DFT results

## CHNH2* → CNH2* + H* on the (100) surface of NiAl
non-spin-polarized r2SCAN+rVV10//rev-vdW-DF2 in VASP results
remark: the same calculation in rev-vdW-DF2 missed its lab check; these minima needn't be the lowest
forward barrier height from the neighboring reactant-side minimum to the saddle point: 1.483 eV
reverse reaction barrier, Eb,rev, from the minimum reached by downhill relaxation from the TS to the product side: 0.725 eV